Simulation summary

## scandium aluminum nitride (Sc6AlN7) (Immm, #71), biaxial ε∥ = -0.8%, (001) plane
hybrid DFT (HSE06) results
lattice parameter a: 3.102 Å
b-axis length: 4.424 Å
c: 21.97 Å
calculated density: 4.349 g/cm³
mean NN distance: 2.182 Å
minimum distance from N to its nearest neighbors: 2.117 Å

## PtO2 (P63mc), +2% biaxial strain in the (0001) plane
r2SCAN+D3(BJ) results
lattice parameter a: 3.191 Å
c: 8.112 Å
calculated density: 10.54 g/cm³
mean NN distance: 2.049 Å
minimum distance from Pt to its nearest neighbors: 2.049 Å
longest center-to-vertex distance in the Pt coordination polyhedron: 2.050 Å
expt.: unstrained PtO2 (CdI2-type II, doubled c, P63mc): a = 3.1, c = 8.32 Å (X-ray powder diffraction); unstrained PtO2 (P-3m1): density 10.2 g/cm³